Calculated properties

r²SCAN+rVV10 gives one N2 molecule in a-HfSiO4 (single-cell bottleneck in a ring containing 2 hafnium, 6 silicon and 8 oxygen atoms, center-to-nearest-atom distance 1.5 Å in the pristine glass, closest approach 2.46 Å between N and O) (remark: a learned potential made the glass; bonds of the glass change) a hop length d over the migration barrier of 4.5 angstrom, a largest shift in position of a glass atom from before to after the hop of 0.2 angstrom, a single-hop migration barrier from the shallower site (coarser settings) of 0.79 eV and a saddle-point energy of that single hop relative to its lower-energy endpoint (lower-precision settings) of 0.80 eV.

RPBE gives a cluster of 4 Mn atoms on the clean (100) surface of distorted cubic TaN (most stable structure located, not reacted with the substrate) (remark: the same calculation in r2SCAN+rVV10 missed its lab check; rests on an intact structure that is metastable against reacting with the surface; a soft, vacancy-free slab, unlike the real crystal) a binding energy per atom relative to isolated adatoms (positive = bound) of 0.56 eV, an energy required to detach a single atom from the cluster onto the bare surface as an isolated adatom of 0.77 eV, a binding energy per atom relative to free atoms (positive = bound) of 2.16 eV and a dissociation energy into adsorbed 2-atom and 2-atom clusters of 0.73 eV.

scalar-relativistic PBE0 gives an isolated pair of neutral Kr and La atoms (lowest electronic state found, classical scattering by the repulsive part of the potential, by centre-of-mass energy) (remark: not checked against measurements) a transport cross-section σ_tr at E = 100 eV of 5.83 Å², a transport cross-section σ_tr at E = 300 eV of 3.51 Å², a transport cross-section σ_tr at E = 1000 eV of 1.86 Å² and a transport cross-section σ_tr at E = 3000 eV of 0.981 Å².

scalar-relativistic Hartree-Fock predicts that an isolated pair of neutral Cl and Hg atoms (lowest electronic state found, relative to the separate atoms) (remark: not checked against measurements) has an energy relative to the separated atoms at R = 0.3 Å of 7939.8 eV, an energy relative to the separated atoms at R = 0.35 Å of 5354.3 eV, an energy relative to the separated atoms at R = 0.4 Å of 3722.1 eV, an energy relative to the separated atoms at R = 0.45 Å of 2643.5 eV, an energy relative to the separated atoms at R = 0.5 Å of 1922.1 eV and an energy relative to the separated atoms at R = 0.6 Å of 1087.4 eV.